First-principles data

DFT-r2SCAN run on Ti5Ta3Al2B4C4 (space group P63/mmc), (0001) surface finished: surface energy = 2.48 J/m2
DFT-r2SCAN run on TiFe3Si2 (space group P-3m1) finished: density = 6.91 g/cm³, energy above competing phases = 5 meV/atom, cohesive energy = 5.12 eV/atom
DFT-r2SCAN run on Ti3V2Si3 (space group P63/mcm) finished: shear modulus = 109 GPa, Young's modulus = 267 GPa
DFT-r2SCAN run on Zr6Pd2Zn (space group I4/mmm) finished: net magnetic moment = 0.00 μB/atom